Simulation summary

bare Si(001) slab with the (2×1) reconstruction, band of the rock of SiH2 bonded to C and Ge (mixed with the rock of CH3 bonded to Si; one mode per cell) at the reacting site after the step SiH3CH3(g) → SiH2CH3* + H* (at neighbouring atoms of two dimers in one row (bare Ge and bare Ge)), 2.4 nm² cell by GGA-PBEsol (remark: not checked against measurements; the product may have lower forms; rough, from few k-points) → infrared intensity (per cell, summed over both in-plane directions) 5.8 km/mol
OH-terminated α-cristobalite SiO2(101) with 4.9 single Si-OH groups per nm², band of the bend of CH bonded to two C and Ru (mixed with the C-C stretch of CH bonded to two C and Ru; umbrella of CH3 bonded to C; the highest in wavenumber of 5 such; 2 modes per cell) at the reacting site after the step O-H* + Ru(EtCp)(dmpd) → O-Ru(EtCp)* + Hdmpd (dmpd = 2,4-dimethylpentadienyl), 1.6 nm² cell by GGA-PBEsol (remark: not checked against measurements; the product may have lower forms) → infrared intensity (per cell, field normal to the surface) 0.7 km/mol